First-principles data

Compound; Space group; Case; Functional; Remark; Energy of formation [eV]
Nb2MoSi6; No. 21; V(Mo)^0 defect, 36-atom cell, from the pure elements; PET-MAD-S 1.6 (machine-learned potential); -; 3.47
C54 titanium disilicide; -; V(Ti)^0 defect, under +2.4% of biaxial strain in the (001) plane, 36-atom cell, Si-rich; SevenNet-l3i5 (machine-learned potential); -; 1.72
AlGaB2P4; No. 156; Ga(B)^0 defect (site 2 of 2), 32-atom cell, from the pure elements; RPBE; doubtful: it includes the strain energy of another functional's geometry; 0.16
zinc-blende gallium(III) phosphide; No. 216; P(i)^0 defect, 32-atom cell, Ga-rich; r2SCAN+D3(BJ); -; 5.51
Ge5Si9; Cm; neutral Ge vacancy (site 3 of 5), 42-atom cell, Si-rich; DFT (r2SCAN); doubtful: it includes the strain energy of another functional's geometry; 3.09
Ga2PAs; No. 5; V(As)^0 defect (site 3 of 3), 36-atom cell, from the pure elements; PET-OMat-S (machine-learned potential); -; 3.01
LiPd; No. 187; V(Pd)^0 defect, 36-atom cell, Li-rich; DFT (PBE); doubtful: it includes the strain energy of another functional's geometry; 0.85
CuSnO2; Pm; neutral Sn vacancy (site 3 of 3), 24-atom cell, from the pure elements; DFT (PBE); doubtful: it includes the strain energy of another functional's geometry; 2.37
Cd3HgS4; P3m1; neutral S vacancy (site 3 of 4), 32-atom cell, from the pure elements; PBE+D3; doubtful: it includes the strain energy of another functional's geometry; 3.32
ZrTiSi2; No. 26; V(Zr)^0 defect, 32-atom cell, from the pure elements; DFT (PBEsol); -; 3.79
HfPtSi; No. 62; Si(Pt)^0 defect, 24-atom cell, from the pure elements; LAK; doubtful: it includes the strain energy of another functional's geometry; 2.75
MoVS2Te2; P3m1; neutral Mo-on-V antisite, 24-atom cell, from the pure elements; PET-OMat-S (machine-learned potential); doubtful: it includes the strain energy of another functional's geometry; 0.27